Simulation summary

- coherent epitaxial Fe film on Co(0001): DFT-PBEsol (remark: the same calculation in r2SCAN+rVV10 missed its lab check on wetting) energy per atom to add monolayer 3 from the unstrained bulk metal 0.16 eV
- pseudomorphic Os on Pd(111): RPBE (remark: the same calculation in r2SCAN+rVV10 missed its lab check on wetting; the program warned about an electronic state; the slab's magnetism may be an artefact) energy per atom to add monolayer 3 from the unstrained bulk metal 0.01 eV
- coherent epitaxial Ni film on Pd(110): rev-vdW-DF2 (remark: the same calculation in r2SCAN+rVV10 missed its lab check on wetting; two layers have merged into one denser, buckled layer) energy per atom to add monolayer 3 from the unstrained bulk metal -0.16 eV
- pseudomorphic Co on Al(100): DFT-PBEsol (remark: the same calculation in r2SCAN+rVV10 missed its lab check on wetting) energy per atom to add monolayer 3 from the unstrained bulk metal 0.07 eV
- pseudomorphic W on single-layer WSe2: rev-vdW-DF2 (remark: the same calculation in r2SCAN+rVV10 missed its lab check on wetting) energy per atom to add monolayer 3 from the unstrained bulk metal 1.51 eV
- pseudomorphic Pt on TiN(111), with a full layer of O in the places of the next N: RPBE (remark: the same calculation in r2SCAN+rVV10 missed its lab check on wetting; an idealized termination) energy per atom to add monolayer 3 from the unstrained bulk metal 0.03 eV
- coherent epitaxial Ni film on Pt(110): RPBE (remark: the same calculation in r2SCAN+rVV10 missed its lab check on wetting; two layers have merged into one denser, buckled layer) energy per atom to add monolayer 3 from the unstrained bulk metal -0.08 eV
- pseudomorphic Ni on Au(110): rev-vdW-DF2 (remark: the same calculation in r2SCAN+rVV10 missed its lab check on wetting; two layers have merged into one denser, buckled layer) energy per atom to add monolayer 3 from the unstrained bulk metal -0.11 eV
- coherent epitaxial Os film on Ti(0001): RPBE (remark: the same calculation in r2SCAN+rVV10 missed its lab check on wetting; the slab's magnetism may be an artefact) energy per atom to add monolayer 3 from the unstrained bulk metal 0.19 eV
- pseudomorphic Cu on Pt(110): rev-vdW-DF2 (remark: the same calculation in r2SCAN+rVV10 missed its lab check on wetting; two layers have merged into one denser, buckled layer) energy per atom to add monolayer 3 from the unstrained bulk metal -0.09 eV
- coherent epitaxial Fe film on Au(110): RPBE (remark: the same calculation in r2SCAN+rVV10 missed its lab check on wetting; two layers have merged into one denser, buckled layer) energy per atom to add monolayer 3 from the unstrained bulk metal -0.23 eV
- coherent epitaxial Au film on Zn(0001): RPBE (remark: the same calculation in r2SCAN+rVV10 missed its lab check on wetting; the program warned about an electronic state; a layer relaxed to another structure in this method) energy per atom to add monolayer 3 from the unstrained bulk metal 0.19 eV
- pseudomorphic Ru on bare c-TaN(100): RPBE (remark: the same calculation in r2SCAN+rVV10 missed its lab check on wetting; includes a change of the substrate itself; a form with a torn or sheared substrate is lower; a soft, vacancy-free slab, unlike the real crystal; the slab's layers can slide, which moves energies by 0.2 eV) energy per atom to add monolayer 3 from the unstrained bulk metal 0.22 eV
- pseudomorphic Os on bare c-TaN(100): DFT-PBEsol (remark: the same calculation in r2SCAN+rVV10 missed its lab check on wetting; a layer relaxed to another structure in this method; includes a change of the substrate itself; a form with a torn or sheared substrate is lower; a soft, vacancy-free slab, unlike the real crystal; the slab's layers can slide, which moves energies by 0.2 eV) energy per atom to add monolayer 3 from the unstrained bulk metal 0.59 eV
- pseudomorphic W on bare c-TaN(100): rev-vdW-DF2 (remark: the same calculation in r2SCAN+rVV10 missed its lab check on wetting; includes a change of the substrate itself; a soft, vacancy-free slab, unlike the real crystal; the slab's layers can slide, which moves energies by 0.2 eV) energy per atom to add monolayer 3 from the unstrained bulk metal 0.20 eV
- coherent epitaxial Rh film on Au(110): RPBE (remark: the same calculation in r2SCAN+rVV10 missed its lab check on wetting; two layers have merged into one denser, buckled layer) energy per atom to add monolayer 3 from the unstrained bulk metal 0.19 eV
- coherent epitaxial Pb film on Mg(0001): DFT-PBEsol (remark: the same calculation in r2SCAN+rVV10 missed its lab check on wetting; a layer relaxed to another structure in this method) energy per atom to add monolayer 3 from the unstrained bulk metal 0.14 eV
- pseudomorphic Pb on Zr(0001): DFT-PBEsol (remark: the same calculation in r2SCAN+rVV10 missed its lab check on wetting; a layer relaxed to another structure in this method) energy per atom to add monolayer 3 from the unstrained bulk metal 0.09 eV
- pseudomorphic Ru on Ni(110): rev-vdW-DF2 (remark: the same calculation in r2SCAN+rVV10 missed its lab check on wetting) energy per atom to add monolayer 3 from the unstrained bulk metal 0.60 eV
- coherent epitaxial Re film on Au(110): rev-vdW-DF2 (remark: the same calculation in r2SCAN+rVV10 missed its lab check on wetting) energy per atom to add monolayer 3 from the unstrained bulk metal -0.14 eV
- coherent epitaxial V film on Cu(110): DFT-PBEsol (remark: the same calculation in r2SCAN+rVV10 missed its lab check on wetting; a layer relaxed to another structure in this method) energy per atom to add monolayer 3 from the unstrained bulk metal 0.18 eV
- pseudomorphic Re on single-layer WSe2: rev-vdW-DF2 (remark: the same calculation in r2SCAN+rVV10 missed its lab check on wetting) energy per atom to add monolayer 3 from the unstrained bulk metal 1.56 eV
- pseudomorphic Ir on Al(110): RPBE (remark: the same calculation in r2SCAN+rVV10 missed its lab check on wetting; the first layer mixes with or tears the substrate; a form with a torn or sheared substrate is lower) energy per atom to add monolayer 3 from the unstrained bulk metal -0.21 eV, energy to add 2 monolayers together from the unstrained bulk metal, per cell with one atom in each 0.11 eV
- coherent epitaxial Mo film on Fe(100): RPBE (remark: the same calculation in r2SCAN+rVV10 missed its lab check on wetting; a layer relaxed to another structure in this method) energy per atom to add monolayer 3 from the unstrained bulk metal 0.39 eV
- pseudomorphic Cu on Al(110): rev-vdW-DF2 (remark: the same calculation in r2SCAN+rVV10 missed its lab check on wetting; two layers have merged into one denser, buckled layer) energy per atom to add monolayer 3 from the unstrained bulk metal -0.13 eV
- pseudomorphic Au on Pt(100): r²SCAN+rVV10 (remark: this method missed its lab check on wetting; the program warned about an electronic state) energy per atom to add monolayer 3 from the unstrained bulk metal 0.00 eV
- coherent epitaxial Zn film on Al(110): DFT-PBEsol (remark: the same calculation in r2SCAN+rVV10 missed its lab check on wetting; two layers have merged into one denser, buckled layer) energy per atom to add monolayer 3 from the unstrained bulk metal -0.09 eV
- pseudomorphic W on Au(100): RPBE (remark: the same calculation in r2SCAN+rVV10 missed its lab check on wetting; a stack has a lower form in a 2×2 cell; a layer relaxed to another structure in this method) energy per atom to add monolayer 3 from the unstrained bulk metal 0.67 eV